Calculated properties

When C–SiI3 bond scission in cyclo[C(CH3)(SiI3)CHCHCHCH]* giving (MeCp)* + SiI3* on Si-terminated HfSi(210) (lattice axes b < c < a) is calculated with harmonic transition-state theory on r²SCAN+rVV10//rev-vdW-DF2 (remark: the same calculation in rev-vdW-DF2 missed its lab check on barriers; it probably has a faster way to split; further bonds break past the saddle), the log10 γ at 300 °C, γ = reaction probability per gas-surface collision is 0.0.
We ran DD-PBE0 on HSE06 geometries on P on C's site next to vanadium (V, which isn't a vacancy) on Si's site in 4H-SiC (space group P63mc) (4H polytype, charge +1, spin 1/2, on the quasi-cubic site of C and the quasi-cubic site of Si, about Cs symmetry) and found that its total spin-up minus spin-down population of the C atoms is 0.01 electrons, its total spin-up minus spin-down population of the P atoms is 0.00 electrons, its total spin-up minus spin-down population of the Si atoms is 0.06 electrons and its total spin-up minus spin-down population of the V atoms is 0.93 electrons.
We ran LAK on r²SCAN geometries on an O atom (bonded to 2 Ga and 1 Zn; to 3 Ga and 1 Zn without the defect; 3.05 Å from the defect) at an O vacancy (charge 0; the missing O was bonded to 2 Ga and 1 Zn; nearest metals Ga at 1.2 Å, Ga at 1.7 Å, Zn at 2.7 Å, Ga at 3.1 Å and Zn at 3.3 Å) in amorphous ternary oxide containing gallium and zinc in a mole ratio of 1 to 1 (remark: such values missed their lab check; a learned potential made the glass) and found that its ¹⁷O quadrupolar coupling constant C_Q is 3.95 MHz.
When the gas-phase ion-pair formation e⁻ + Ru(allyl)Cl(CO) → Ru(allyl)(CO)⁺ + Cl⁻ + e⁻ is calculated with CCSD(T)//ωB97X-D3(BJ) (remark: not checked against measurements; some of this molecule's thresholds have a large triples correction), the thermodynamic energy threshold E_thr at 0 K is 7.51 eV.
We ran DFT-r2SCAN on HfB2 (space group P6/mmm) (AlB2-type structure, in shear on (10-10) along [-12-10], other stresses relaxed) and found that its shear force per unit deformed area at 1.4% shear strain is 3.89 GPa, its shear force per unit deformed area at 3.5% shear strain is 9.70 GPa, its shear force per unit deformed area at 7% shear strain is 19.1 GPa, its shear force per unit deformed area at 10.5% shear strain is 27.9 GPa, its shear force per unit deformed area at 14% shear strain is 35.1 GPa and its shear force per unit deformed area at 17.5% shear strain is 40.4 GPa.
When cleavage along the (110) plane of rhodium silicide (space group No. 198) (B20-type structure) is calculated with DFT-r2SCAN (remark: this method missed its lab check; leaves out plastic flow and lattice trapping), the minimum Griffith mode-I fracture toughness over crack-front directions is 0.96 MPa m^0.5 and the ideally brittle (Griffith) mode I toughness, maximised over crack front orientation is 0.97 MPa m^0.5.
We ran rev-vdW-DF2 on H2 adsorbed on Ru/Si-terminated CsCl-type RuSi(110) precovered with 15.4 F per nm² (0.97 nm² cell) (remark: this method missed its lab check on clean surfaces; the surface itself rearranges; the layer rearranges into a lower form than its reference; an adsorbed state may be short-lived; the layer has a lower arrangement that the search missed; the search may have missed a lower arrangement of the layer; may include a further rebuilding of the surface; the layer is metastable) and found that its surface binding energy of the adsorbate, Eb (negative if bound) is 0.46 eV and its coverage-induced change in adsorption energy from the clean surface (positive if weaker) is 0.81 eV.
We ran DFT-r2SCAN on N on O's site in monoclinic ZrO2 (space group P21/c) (on the O site with 3 Zr neighbours at a mean 2.09 Å, net spin 1 μB at charge +4 and 0 μB at charge +3, in a metastable form at charge +3) (remark: it has rearranged away from the named sites; one charge is never the lowest (negative U); the host also self-traps holes; such energies were too low in their lab check) and found that its vertical photoionization energy for hole emission from charge state +4 is 2.66 eV.